Within DD-r2SCAN, substitutional O on the P site (OP) in cubic GaP (most stable configuration of each charge state) (remark: not checked against measurements) is found to have an E(+1/0) - E_VBM of 1.33 eV, a pressure dependence of the (+1/0) level above EV, d(ET − EV)/dP of -14 meV/GPa and a linear pressure coefficient of E_CBM − ε(+1/0) of -4 meV/GPa. When GaP (F-43m) is measured, the defect level above the valence band is 1.452 eV (for O, deep donor, O0/O+ transition, P site). Within r2SCAN+rVV10, initially bare bixbyite In2O3(111), after adsorbing 3.4 HCl per nm² (1.78 nm² cell) is found to have a pre-modification mean Bader charge of surface O that becomes bonded to 1 added H of -1.25 e, a post-modification mean Bader charge of surface O bound to 1 added H of -1.27 e, a ⟨d(O–In)⟩ of the intact back bonds before modification for surface O bonded to 1 of the added H atoms of 2.139 angstrom and a mean d(O–In) of intact back bonds, post-modification, surface O with 1 added H of 2.272 angstrom. An O atom (bonded to 1 In, 1 Ga and 1 Zn at 1.92 to 2.06 Å) in a-InGaZnO (In:Ga:Zn = 3:2:1) (defect-free, melt-quenched sample 2) was studied in LAK on r2SCAN geometries (remark: such values missed their lab check; a learned potential made the glass), where its ¹⁷O quadrupolar coupling constant C_Q equals 4.22 MHz. Within HISS, a V_O+2H complex in a-InGaZnO (In:Ga:Zn = 5:1:6) (n-type limit (EF at the CBM), references ½O2 and ½H2) (remark: a learned potential made the glass; not checked against measurements; some of its traps are shallow in r2SCAN, and may ionise in a larger cell) is found to have a site-to-site standard deviation of the formation energy in charge state 0 of 0.42 eV. Within scalar-relativistic r2SCAN, a neutral Li atom interacting with a neutral Pd atom in vacuum (lowest-energy state found, zero impact parameter, as a function of c.m. collision energy) (remark: not checked against measurements) is found to have a closest-approach distance at 1 eV of 1.494 angstrom, a closest-approach distance at 3 eV of 1.366 angstrom, a closest-approach distance at 10 eV of 1.158 angstrom, a closest-approach distance at 30 eV of 0.945 angstrom, a closest-approach distance at 100 eV of 0.704 angstrom and a closest-approach distance at 300 eV of 0.500 angstrom. Within r2SCAN+rVV10, an isolated slab with 6 metal-atom layers built from bulk ferroelectric Pca21 Hf0.5Zr0.5O2 in the (100) orientation (polar axis c, Hf and Zr in alternate planes, 1×2 cell, bare, doped with 1 La for Hf and 1 interstitial H per 51 Å² cell, dopants in the outermost cation layer at the face with the lower vacuum level before doping) (remark: this method missed its lab check; the doped film is only metastable) is found to have a La segregation energy with respect to the middle of the slab (negative values favour segregation) of -2.632 eV per La. The reaction OH* + EtSH → SEt* + H2O (surface group's replacement) on bixbyite-structure Y2O3(111) surface hydroxylated with 3.1 bridge-bonded OH per nm² (lateral cell area of 1.94 nm²) was studied in r2SCAN+rVV10 (remark: the saddle may be that of another motion), where its d(H–O) at the TS (bond formed) equals 2.39 angstrom, its d(Y–S) at the TS (bond formed) equals 3.02 angstrom, its transition-state interatomic distance of the S–H bond broken in the reaction equals 1.35 angstrom, its length of the shortest of 3 scissile Y–O bonds in the TS geometry equals 2.37 angstrom, its length of the longest of 3 scissile Y–O bonds in the TS geometry equals 3.41 angstrom and its νi(TS), lower bound equals 45 cm-1. Within HSE06 on r2SCAN geometries, an O atom (neighbours In at 2.10 Å (which has 5 O), In at 2.17 Å (5 O), In at 2.26 Å (6 O), In at 2.35 Å (6 O); 2.31 Å from the defect) at an O vacancy (charge +2; the missing O was bonded to 2 In and 2 Ga; nearest metals In at 2.3 Å, Ga at 2.5 Å, In at 2.6 Å, Ga at 3.0 Å and Ga at 3.3 Å) in a-InGaZnO4 (low density, 5.53 g/cc) (remark: such values missed their lab check; a learned potential made the glass) is found to have a ¹⁷O quadrupolar coupling constant C_Q of 2.72 MHz and an electric field gradient asymmetry parameter of 0.81. Within DFT (r2SCAN), Mg on Pt's site at the intrinsic stacking fault on (111) in Pt [Fm-3m] (remark: not checked against measurements) is found to have an E_seg at the site nearest the fault plane, negative for binding of -0.016 eV and a segregation energy at the lowest-energy site near the fault (negative = bound) of -0.073 eV. Within harmonic transition-state theory on r2SCAN+rVV10//rev-vdW-DF2, the Langmuir–Hinshelwood step cyclo[C(C(C)(CH3))CHCHC(CH2)CHCH](a) + O(a) → cyclo[C(C(C)(CH3))CHCHC(CH)CHCH](a) + OH(a) over Ru(10-11) (remark: the same calculation in rev-vdW-DF2 missed its lab check on barriers) is found to have a base-10 logarithm of the per-site forward rate constant in s⁻¹ at 200 °C and unit coverages of -0.6, a base-10 logarithm of the per-site forward rate constant in s⁻¹ at 300 °C and unit coverages of 1.8, a base-10 logarithm of the per-site forward rate constant in s⁻¹ at 400 °C and unit coverages of 3.4 and a log10 of the site-normalized backward rate constant in s⁻¹ at unit coverages, 300 °C of 5.5. D513 Ni2Al3(11-20) roughened by 0.5 monolayer of its own atoms on random lattice sites (2 structures sampled and averaged, surface repeat unit of 135 Å²) was studied in r2SCAN + Boltzmann transport (remark: this method missed its lab check on pure metals), where its 1 - p (0 for a specular surface) equals 0.858, its direction-averaged (ρ − ρ_bulk)·d per surface of a thick film equals 26.09 μΩ cm nm, its (ρ_film − ρ0)·t/2 for a thick film with two identical surfaces, j ∥ [0001] equals 31.06 μΩ cm nm and its (ρ_film − ρ0)·t/2 for a thick film with two identical surfaces, j ∥ [1-100] equals 21.10 μΩ cm nm. an isolated slab with 6 metal-atom layers built from bulk ferroelectric Pca21 Hf0.5Zr0.5O2 in the (100) orientation ([001] polar axis, Hf and Zr on alternating atomic planes, H2O adsorbed on both surfaces at 3 per 26 Å² each) was studied in HSE06 on r2SCAN+rVV10 geometries (remark: not checked against measurements; some molecules are loosely bound and turn easily; sensitive to the arrangement of H; the k-mesh can miss a band edge), where its IE (positive polar face) equals 6.13 eV, its ionisation energy at the polarisation's negative face equals 7.46 eV, its electron affinity (positive polarization face) equals 0.70 eV, its electron affinity of the negative polar surface equals 2.03 eV and its theoretical band gap (counting any surface states) equals 5.43 eV. A Ru atom (in O3Ru; bonded to 3 O, and to 3 Si and 2 Ni of the surface) of reacted RuO4 (split into O3Ru (on Ni and Si) and O (on Si)) on clean (010) face of orthorhombic NiSi (Pnma, shortest axis b) (at a coverage of 0.89/nm²) was studied in r2SCAN+rVV10 (remark: the thin slab distorts; the surface is metastable, as it has a lower form; other products may be lower), where its vertical position with respect to the top non-H surface atom prior to adsorption equals 0.6 angstrom. A Ga atom (neighbours O at 1.82, 1.84, 1.84 and 1.87 Å; nearest metal Ga at 3.06 Å; 4.54 Å from the defect) at an O vacancy (charge +1; the missing O was bonded to 3 Ga; nearest metals Ga at 1.7 Å, Ga at 2.5 Å, Ga at 2.6 Å, Ga at 3.6 Å and Ga at 3.6 Å) in Ga2O3 in the amorphous state was studied in DFT (r2SCAN) (remark: a learned potential made the glass; this form is never the stable one in HSE06), where its l = 0 component of the spin population in the atom's PAW augmentation sphere equals 0.003 electrons, its α minus β p-electron population in the atom's PAW sphere equals 0.002 electrons and its d spin density integrated over the atom's PAW sphere equals 0.001 electrons. Within r2SCAN on r2SCAN+rVV10 geometries, a surface Zr atom (bonded to 6 O, and to O of the adsorbate; 1.4 Å below the adsorbate-free surface's top heavy atom; one of 3 alike) beside intact adsorbed Mo(CO)6 on bare monoclinic-phase ZrO2 (-111) substrate (at a coverage of 0.75/nm²) is found to have a Bader effective charge of zirconium in the ground state of 2.65 e and a spread of the Zr 3d5/2 initial-state shifts across like atoms (highest minus lowest) of 0.11 eV. [Ga(H2O)6]^3+ + HS^- <=> [Ga(HS)(H2O)5]^2+ + H2O (aqueous) (ligand, in any protonation state: sulfide) was studied in PBE0-D3(BJ)/SMD//B3LYP-D4 with no outer waters (remark: the same calculation in ωB97M-V/SMD missed its lab check; the method's mean absolute error on like measurements is 8.8 log units), where its base-10 logarithm of the binding constant K at 25 °C equals 19.1. Within binary-encounter-Bethe (BEB) theory on Hartree-Fock orbitals with an ωB97M-V threshold, gaseous CHClBr (name: bromochloromethyl radical) (remark: not checked against measurements) is found to have a total electron impact ionisation cross-section at 70 eV of 9.16 Å², a total electron impact ionisation cross-section at 100 eV of 8.75 Å², a total electron impact ionisation cross-section at 200 eV of 6.72 Å², a total electron impact ionisation cross-section at 500 eV of 3.84 Å² and a total electron impact ionisation cross-section at 1000 eV of 2.30 Å². The reaction BH3(g) → BH2* + H* (dissociative adsorption; BH2 goes to the Ge atom and H to the Si atom) at the two atoms of one dimer (bare Si and bare Ge) on bare Si(001)-2×1 surface (lateral cell area of 2.36 nm²) was studied in RPBE//r2SCAN+rVV10 (remark: not checked against measurements), where its adsorption energy before reaction (negative if bound) equals -1.26 eV. Within DFT (r2SCAN), an O atom (bonded to 1 In and 3 Ga; 3.71 Å from the defect) at interstitial H (charge +1; as a hydroxyl; nearest metals Ga at 2.3 Å, In at 2.4 Å, Ga at 2.5 Å, Ga at 2.8 Å and In at 3.0 Å) in a-InGaZnO (In:Ga:Zn = 2:1:1) (remark: such values missed their lab check; a learned potential made the glass) is found to have a ¹⁷O quadrupolar coupling constant C_Q of 2.28 MHz and an electric field gradient asymmetry parameter of 0.74. the gas-phase dissociative ionization e⁻ + Fe(acac) → Fe⁺ + acac + 2 e⁻ (acac: acetylacetonato) was studied in B2GP-PLYP-D3(BJ)//ωB97X-D3(BJ) (remark: not checked against measurements; a ground state's spin is unsure), where its 0 K thermochemical threshold energy equals 11.26 eV. Within harmonic transition-state theory on optB88-vdW//rev-vdW-DF2, the reaction Al(MeCp)(CH3)* → Al(MeCp)* + CH3* on Al/Sc-terminated Al3Sc(111) (remark: the same calculation in rev-vdW-DF2 missed its lab check on barriers) is found to have a lg(k_fwd/s⁻¹) at 200 °C of 5.1, a lg(k_fwd/s⁻¹) at 300 °C of 6.4, a lg(k_fwd/s⁻¹) at 400 °C of 7.4 and a log10 of the site-normalized backward rate constant in s⁻¹ at unit coverages, 300 °C of 6.0. Within scalar-relativistic CCSD(T), a neutral Ag atom interacting with a neutral In atom in vacuum (lowest potential curve found, separated-atom asymptote set to zero) (remark: not checked against measurements) is found to have an interaction potential at an internuclear distance of 0.9 Å of 406.0 eV, an interaction potential at an internuclear distance of 1 Å of 262.4 eV, an interaction potential at an internuclear distance of 1.1 Å of 172.1 eV, an interaction potential at an internuclear distance of 1.2 Å of 113.3 eV, an interaction potential at an internuclear distance of 1.3 Å of 73.54 eV and an interaction potential at an internuclear distance of 1.4 Å of 47.18 eV. Within transition-state theory on r2SCAN+rVV10, tetrakis(dimethylamido)hafnium adsorbed on a full inhibitor layer of 1,3-dimethylimidazol-2-ylidene (bound by IMe → C5H7N2* + ½ H2; 3.4 per nm²), less one molecule per cell, on clean W(110) (lateral cell area 1.48 nm², under 10 Pa of gas) (remark: not checked against measurements; with estimated vibrations) is found to have a log10 of the equilibrium site occupancy (fraction of sites) by the intact molecule at 250 °C, neglecting reactions of -6.1. w-Al0.75Sc0.25N:Ga with Ga at 16.7% of cation sites ((0001) thin film under +2% biaxial strain, one quasirandom Al28Sc12Ga8N48 supercell, monodomain state) was studied in DFT-LDA (remark: not checked against measurements), where its elastic stiffness coefficient c11 (Voigt notation) equals 302 GPa, its elastic stiffness coefficient c12 (Voigt notation) equals 137 GPa, its elastic stiffness coefficient c13 (Voigt notation) equals 128 GPa, its elastic stiffness coefficient c33 (Voigt notation) equals 198 GPa and its elastic stiffness coefficient c44 (Voigt notation) equals 108 GPa. the third transition state in the aqueous cleavage of the Si-N bond of Si(OH)3-NH2 (a cluster model of silicon nitride) by water (6 further explicit waters, in pure water, associative path; at this point: 2 H transfers) was studied in B3LYP-D4/C-PCM, where its interatomic distance r(Si-N) for the bond to the departing group equals 1.948 angstrom and its magnitude of the imaginary frequency ν‡ equals 777 cm-1. Ba-substituted polar orthorhombic ZrO2 with Ba on 3.12% of cation sites and 1.56% of the O sites vacant to compensate it (single-domain (001) epitaxial film at -1% in-plane biaxial strain, single Zr31BaO63 SQS, 1 ∥ long axis, 3 ∥ polarization defined relative to the fluorite phase) was studied in DFT (PBEsol) (remark: not checked against measurements), where its piezoelectric tensor element e33 equals -1.25 C/m2, its piezoelectric tensor element e31 equals -1.10 C/m2, its piezoelectric tensor element e32 equals -1.93 C/m2, its piezoelectric tensor element e15 equals -0.15 C/m2 and its piezoelectric tensor element e24 equals 0.74 C/m2. Within PBE0-D3(BJ), the gas-phase reaction SiF3(OtBu) → SiF3(OH) + Me2C=CH2 is found to have an absolute wavenumber of the transition state's imaginary normal mode of 984 cm-1, a C···H separation in the TS structure for the bond undergoing scission of 1.206 angstrom, an O···C separation in the TS structure for the bond undergoing scission of 2.307 angstrom and a r‡(O···H), forming of 1.524 angstrom. the reactant complex of the gas-phase ligand exchange Ni(acac)2 + AlCl3 → Ni(acac)Cl + Al(acac)Cl2 (triplet; acac: acetylacetonate) was studied in ωB97X-D3(BJ), where its nickel–chlorine interatomic distance for the additional bond joining the reactants equals 2.70 angstrom, its Mayer bond order of the extra nickel–chlorine bond connecting the two reactant fragments equals 0.22, its Hirshfeld charge of the first reactant fragment equals 0.14 e and its net unpaired spin population on the atoms from the first reactant equals 1.94. Within r2SCAN+rVV10, w-AlN:Lu with Lu at 33.3% of cation sites ((0001) film, 0% epitaxial strain, one Al32Lu16N48 SQS supercell) (remark: not checked against measurements) is found to have a basal-plane static dielectric constant at fixed strain of 9.28 and a static dielectric constant along c at fixed strain of 12.13. the gas-phase reaction Nb(SiH3)F4 → NbF4 + SiH3 was studied in r2SCAN-D4//PBE0-D3(BJ) (remark: not checked against measurements), where its ΔH_diss(298 K) of the bond equals 176.1 kJ/mol. monoclinic P21/c HfO2 with 3.12% cation-site Mg doping and 1.56% of O sites vacant for charge compensation (coherent with the (001) plane of the polar phase at -3% biaxial strain, in its own most stable orientation, one SQS supercell (Hf31MgO63)) was studied in DFT-LDA (remark: not checked against measurements), where its shortest edge length of the pseudo-cubic unit cell equals 4.826 angstrom, its bpc (apc ≤ bpc ≤ cpc) equals 5.019 angstrom and its pseudocubic long-axis length equals 5.337 angstrom. rutile TiO2 with 1 Pb for Ti and 1 O vacancy in 12 formula units (lowest arrangement found, stress-free, space group Pm, the ideal rutile cell's axes a ≤ b, single domain at 0 K and fixed strain) was studied in DFT (PBEsol) (remark: the same calculation in r2SCAN+rVV10 missed its lab check; the rutile cell is partly reconstructed; the rutile cell can't hold a distortion that may lower it; the cell is polar, so this may be a frozen ferroelectric's response; undoped rutile TiO2 comes out much too soft), where its lowest principal static k-value equals 71.6, its intermediate principal static dielectric constant equals 88.2 and its maximum principal static relative permittivity equals 209.